Sr3Ga2O6 (I4/mmm) by a calculation of effective masses (r²SCAN on HSE06's structure, without spin-orbit coupling) (remark: or more) → largest principal effective mass of holes 50 m₀
orthorhombic Sc5As4Te (Immm, No. 71), O interstitial by DFT (LDA) → O binding energy (one added atom) 2.44 eV, relaxation volume of one O interstitial 10.9 Å³, ΔM_tot of the cell on adding one O atom 0.00 μB
trigonal praseodymium aluminum silicide (PrAl2Si2) (P-3m1, No. 164), (10-11) face by DFT-PBEsol → work function 3.6 eV
hexagonal scandium copper aluminum germanide (Sc3CuAl3Ge2) (P-62m, No. 189) by r²SCAN+rVV10 → D_calc 4.60 g/cc, energy relative to the most stable decomposition products -31 meV per atom, atomisation energy per atom 4.71 eV/atom, DOS at E_F 0.42 per eV per atom
tetragonal intermetallic Pt5Be4Cd(1 0 5) (P4/mmm, No. 123) by DFT (LDA) → work function 5.5 eV
La3SbTe2 (Immm) by r²SCAN+rVV10 → net magnetic moment μ 0.0 μ_B/atom
tetragonal intermetallic TiW7(1 1 1) (P4/mmm, No. 123) by DFT-r2SCAN → work function 4.2 eV
Ca48MnGe7O64 (Fm-3m) by DFT-r2SCAN → V/N 14 Å3/atom